Tl substituting for B at the (111) coherent twin boundary in BAs (F-43m, #216) (a rotation twin, charge 0) was studied in r2SCAN (VASP) (remark: not checked against measurements), where its E_seg at the site nearest the fault plane, negative for binding equals -0.194 eV and its change in the fault energy per 1% of sites (of the B sites, estimated for a dilute random solution) equals -0.6 mJ/m².
Within PBEsol on r2SCAN geometries, beryllium on an aluminum site at an antiphase domain boundary lying on (110) in AlAs (F-43m, #216) (after sliding sideways from the ideal structure, charge -1) (remark: not checked against measurements) is found to have an E_seg at the site nearest the fault plane, negative for binding of 0.130 eV and a segregation energy at the lowest-energy site near the fault (negative = bound) of -0.004 eV.
Ag substituting for Pt at the unstable stacking fault for 1/6[11-2] slip on (111) in Pt (Fm-3m, #225) was studied in RPBE on r2SCAN geometries (remark: not checked against measurements), where its E_seg at the site nearest the fault plane, negative for binding equals -0.066 eV.
Within HSE06 on r2SCAN geometries, Te on Se's site at the coherent twin boundary on (111) in ZnSe (F-43m) (a rotation twin, charge 0) (remark: not checked against measurements) is found to have an E_seg at the site nearest the fault plane, negative for binding of -0.002 eV.
Hf on W's site at the coherent twin boundary on (112) in W (Im-3m) was studied in PBEsol on r2SCAN geometries (remark: not checked against measurements), where its E_seg at the site nearest the fault plane, negative for binding equals -0.040 eV.
Within rev-vdW-DF2, one arsenic atom incorporated on the cobalt sublattice of CoSi at 3.0 Å below the Co/Si-terminated (100) face (remark: this method missed its lab check on pure metals; metastable, as a structure with a displaced host atom lies over 1 eV lower) is found to have an energy change on moving the impurity to this site from an equivalent site 4.3 Å below the surface of -0.89 eV.
Within RPBE on rescaled r2SCAN geometries (VASP), Pd on Al's site at the coherent twin boundary on (111) in Al3Sc (Pm-3m) (a mirror twin) (remark: not checked against measurements) is found to have an E_seg at the site nearest the fault plane, negative for binding of -0.113 eV.
a single As-for-Ta substitution 0.8 Å under the terminating Si plane of TaSi2(10-12) (As relaxes off the site) was studied in BEEF-vdW on rescaled rev-vdW-DF2 geometries (remark: the same calculation in rev-vdW-DF2 missed its lab check on pure metals; reference state: metastable, as a structure with a displaced host atom lies lower), where its energy change on moving the impurity to this site from an equivalent site 4.2 Å below the surface equals -2.92 eV.
Within HSE06 on r2SCAN geometries (VASP), As substituting for N at an intrinsic stacking fault (ISF) on (111) in AlN (F-43m, #216) (charge 0) (remark: not checked against measurements) is found to have an E_seg at the site nearest the fault plane, negative for binding of 0.270 eV and a segregation energy at the lowest-energy site near the fault (negative = bound) of -0.064 eV.
As substituting for Si at the (111) coherent twin boundary in Si (Fd-3m, #227) (charge 0, with its carrier, as in a heavily doped crystal) was studied in r2SCAN (VASP) (remark: not checked against measurements), where its E_seg at the site nearest the fault plane, negative for binding equals -0.017 eV and its segregation energy at the lowest-energy site near the fault (negative = bound) equals -0.026 eV.
Ga on Rh's site at the top of the slip by 1/6[11-2] on (111) in Rh (Fm-3m) was studied in RPBE on r2SCAN geometries (remark: not checked against measurements), where its E_seg at the site nearest the fault plane, negative for binding equals -0.106 eV.
Lead on a silicon site at an antiphase domain boundary lying on (110) in SiC (F-43m, #216) (after sliding sideways from the ideal structure, charge 0) was studied in HSE06 on r2SCAN geometries (remark: not checked against measurements; the reference site may not be converged), where its E_seg at the site nearest the fault plane, negative for binding equals -0.279 eV and its segregation energy at the lowest-energy site near the fault (negative = bound) equals -0.315 eV.
As substituting for Ru at an intrinsic stacking fault (ISF) on (111) in Ru (Fm-3m, #225) was studied in RPBE on rescaled r2SCAN geometries (VASP) (remark: not checked against measurements; the reference site may not be converged), where its E_seg at the site nearest the fault plane, negative for binding equals 0.491 eV and its segregation energy at the lowest-energy site near the fault (negative = bound) equals -0.030 eV.
Within RPBE on rescaled r2SCAN geometries (VASP), Au substituting for Al at the (111) coherent twin boundary in Al (Fm-3m, #225) (remark: not checked against measurements) is found to have an E_seg at the site nearest the fault plane, negative for binding of -0.019 eV.
Palladium on an iridium site at an antiphase domain boundary lying on (110) in IrAl (Pm-3m, #221) (with a shift of 1/2[1-11], after sliding sideways from the ideal structure) was studied in RPBE on r2SCAN geometries (remark: not checked against measurements), where its E_seg at the site nearest the fault plane, negative for binding equals -0.656 eV.
Within PBEsol on r2SCAN geometries, Ir substituting for Mo at the unstable stacking fault for 1/2[11-1] slip on (112) in Mo (Im-3m, #229) (remark: not checked against measurements) is found to have an E_seg at the site nearest the fault plane, negative for binding of -0.910 eV.
B substituting for Al at an intrinsic stacking fault (ISF) on (111) in AlSb (F-43m, #216) (charge 0) was studied in HSE06 on r2SCAN geometries (VASP) (remark: not checked against measurements), where its E_seg at the site nearest the fault plane, negative for binding equals 0.027 eV and its segregation energy at the lowest-energy site near the fault (negative = bound) equals -0.007 eV.
Interstitial Na at the intrinsic stacking fault on (111) in Ge (Fd-3m) (charge +1) was studied in r2SCAN (VASP) (remark: not checked against measurements), where its segregation energy for the most stable site in the planar fault, with negative values meaning binding equals -0.549 eV.
Ge on N's site at the inversion domain boundary of the type IDB* on (10-10) in InN (P63mc) (charge -1) was studied in DFT (r2SCAN) (remark: not checked against measurements), where its E_seg at the site nearest the fault plane, negative for binding equals 0.139 eV and its segregation energy at the lowest-energy site near the fault (negative = bound) equals -0.006 eV.
Within PBEsol on r2SCAN geometries, vanadium on a ruthenium site at an antiphase domain boundary lying on (112) in RuAl (Pm-3m, #221) (with a shift of 1/2[11-1], after sliding sideways from the ideal structure) (remark: not checked against measurements; the guest's magnetic state differs between sites; this method finds another magnetic state) is found to have an E_seg at the site nearest the fault plane, negative for binding of -1.284 eV.
Within RPBE on r2SCAN geometries, Ni substituting for Cu at the unstable stacking fault for 1/2[1-10] slip on (110) in Cu (Fm-3m, #225) (remark: not checked against measurements) is found to have an E_seg at the site nearest the fault plane, negative for binding of 0.078 eV and a segregation energy at the lowest-energy site near the fault (negative = bound) of 0.001 eV.
Sb in place of one Ni atom 0.5 Å below the Ni/Si-terminated NiSi(111) surface (axes b < a < c) was studied in RPBE on rescaled rev-vdW-DF2 geometries (remark: the same calculation in rev-vdW-DF2 missed its lab check on pure metals; a host atom moved far off its site; metastable, as the impurity lies lower away from the site; reference state: metastable, as a structure with a displaced host atom lies over 1 eV lower), where its energy change on moving the impurity to this site from an equivalent site 4.0 Å below the surface equals -3.26 eV.
Within HSE06 on r2SCAN geometries, As on O's site at the prismatic stacking fault on (11-20) in ZnO (P63mc) (with a shift of 1/2[1-101], charge -1) (remark: not checked against measurements) is found to have an E_seg at the site nearest the fault plane, negative for binding of -0.492 eV.
Within RPBE on rescaled rev-vdW-DF2 geometries, C-substituted CoSi2(111) (Si-terminated, one Si → C, site depth 4.5 Å) (remark: the same calculation in rev-vdW-DF2 missed its lab check on pure metals; the thin clean slab is slightly more stable with its upper planes slid; a whole plane shifted sideways, so it may depend on the slab's size; in this small cell a structure with slid planes lies lower; reference state: a whole plane shifted sideways, so it may depend on the slab's size) is found to have an energy change on moving the impurity to this site from an equivalent site 6.1 Å below the surface of -0.15 eV.
Within rev-vdW-DF2, Sb in place of one Zr atom 1.1 Å below the Si-terminated ZrSi2(021) surface (axes c < a < b, Sb relaxes off the site) (remark: this method missed its lab check on pure metals; reference state: metastable, as a structure with a displaced host atom lies lower) is found to have an energy change on moving the impurity to this site from an equivalent site 4.6 Å below the surface of -1.96 eV.
Within RPBE on rescaled rev-vdW-DF2 geometries, I in place of one Si atom in the top plane of the Si-terminated MnP-type RhSi(011) surface (axes b < a < c, I relaxes off the site) (remark: the same calculation in rev-vdW-DF2 missed its lab check on pure metals; reference state: a whole plane shifted sideways, so it may depend on the slab's size) is found to have an energy change on moving the impurity to this site from an equivalent site 4.2 Å below the surface of -3.28 eV.
the C_Si defect 0.6 Å beneath the Ni-terminated (100) surface of δ-Ni2Si (axes b < a < c) was studied in r2SCAN+rVV10 on rescaled rev-vdW-DF2 geometries (remark: the same calculation in rev-vdW-DF2 missed its lab check on pure metals), where its energy change on moving the impurity to this site from an equivalent site 3.5 Å below the surface equals -0.68 eV.
Within RPBE on r2SCAN geometries, Zr substituting for Ti at the unstable stacking fault for 1/2[1-10] slip on (110) in TiN (Fm-3m, #225) (remark: not checked against measurements) is found to have an E_seg at the site nearest the fault plane, negative for binding of 0.059 eV and a segregation energy at the lowest-energy site near the fault (negative = bound) of 0.002 eV.
Al on Ag's site at the intrinsic stacking fault on (111) in Ag (Fm-3m) was studied in PBEsol on rescaled r2SCAN geometries (VASP) (remark: not checked against measurements), where its E_seg at the site nearest the fault plane, negative for binding equals -0.035 eV.
S on P's site at the coherent twin boundary on (111) in GaP (F-43m) (a rotation twin, charge +1) was studied in PBEsol on rescaled r2SCAN geometries (VASP) (remark: not checked against measurements; uncertain by about 0.005 eV from the potential step across the fault), where its dopant segregation energy at the site closest to the fault plane, taken from the side of the polar fault with the lower dopant energy, negative values meaning segregation is favored equals -0.019 eV.
Within r2SCAN (VASP), C on Ga's site at the antiphase boundary on (110) in GaSb (F-43m) (charge +1) (remark: not checked against measurements; the reference site may not be converged) is found to have an E_seg at the site nearest the fault plane, negative for binding of -0.575 eV.
Within PBEsol on r2SCAN geometries, gallium on a nickel site at an antiphase domain boundary lying on (112) in NiAl (Pm-3m, #221) (with a shift of 1/2[11-1]) (remark: not checked against measurements) is found to have an E_seg at the site nearest the fault plane, negative for binding of -0.940 eV.